Compound & Case & Method & Remark & ΔΦ [eV] \\
\hline
bare Cu(100) & ordered monolayer of the alkyne C6H10 (R-C≡CH → RCC* + ½ H2, R = butyl), 3.94 molecules per nm², 1 per cell & BEEF-vdW on rev-vdW-DF2 geometries & this kind of calculation missed its lab check; such changes were mostly too negative & -1.44 \\